{"compound": "ordered W0.5Mo0.5O3", "space_group": "Pm, #6", "system": "free-standing 2D crystal, 2-layer", "method": "rev-vdW-DF2", "remark": "doubtful", "ionization potential [eV]": 9.0}
{"compound": "α-cristobalite silica", "space_group": "P41212, #92", "system": "(001) surface, film thickness 8.9 Å", "method": "PBE", "ionization potential [eV]": 8.2, "experiment": "SiO2 (amorphous): ionisation energy = 9.4 eV"}
{"compound": "MoSSe", "space_group": "P-3m1, #164", "system": "free-standing 2D crystal, 3-layer", "method": "PBE0@PBE", "remark": "doubtful", "ionization potential [eV]": 5.2}
{"compound": "lanthanum yttrium oxide", "space_group": "P-3m1, #164", "system": "(11-20) surface, film thickness 7.5 Å", "method": "r²SCAN+D3(BJ)-ATM", "ionization potential [eV]": 4.2}
{"compound": "CoNbO4", "space_group": "C2/m, #12", "system": "(100) surface, film thickness 11.5 Å", "method": "BLYP", "remark": "doubtful: the cells may differ in a second way, such as a distortion that only some of them made, so their differences needn't come from the stated change", "ionization potential [eV]": 6.6}
{"compound": "GeSb2Se2Te2", "space_group": "R-3m, #166", "system": "(0001) surface, film thickness 13.0 Å", "method": "PBE", "ionization potential [eV]": 4.1}
{"compound": "MgLiP", "space_group": "P-62m, #189", "system": "(10-10) surface, film thickness 17.0 Å", "method": "PBEsol", "ionization potential [eV]": 3.9}
{"compound": "MgHg3ZnTe5", "space_group": "Imm2", "system": "(100) surface, 9.1 Å film", "method": "r2SCAN", "ionization potential [eV]": 5.3}
{"compound": "CdHgZnTe3", "system": "(010)-oriented film, ~9 Å thick ({100} of the parent tetragonal lattice), outermost Te replaced by Se", "method": "RPBE", "ionization potential [eV]": 5.3}
{"compound": "W2MoS6", "space_group": "Cm, #8", "system": "free-standing 2D crystal, 2-layer", "method": "PBE+D3(BJ)", "remark": "doubtful", "ionization potential [eV]": 5.3}
{"compound": "ordered Ge0.5SiSn0.5C", "space_group": "Cm, #8", "system": "(010) surface, film thickness 3.5 Å", "method": "PBE", "ionization potential [eV]": 5.0}
{"compound": "ordered Ga0.8Al0.2P", "space_group": "Imm2, #44", "system": "(100) surface, film thickness 7.8 Å", "method": "PBE", "ionization potential [eV]": 5.5}